We ran PBE0 on MnPtS4 (P-1) (remark: doubtful) and found that its calculated E_gap is 0.80 eV. When WNbC₂ (Amm2, #38) is calculated with r2SCAN, the D_calc is 11.38 g/cm^3, the nearest-neighbor distance averaged over all atoms is 2.200 Å, the length of lattice vector a is 2.975 Å, the b lattice parameter is 5.715 Å, the cell parameter along the c axis is 10.33 Å and the average Nb-site bond length (6 nearest neighbors) is 2.260 Å. When Sn3Ge8C (P3m1) is calculated with PBEsol, the near-Fermi-level density of states (DOS, window half-width ≈ 0.4 eV) is 0.213 states/eV per atom. When ordered Hf₀.₅Zr₀.₅V₅ (C2/m, #12) (-1.6% biaxial strain in the (001) plane) is calculated with HSE06, the calculated E_gap is 0.00 eV.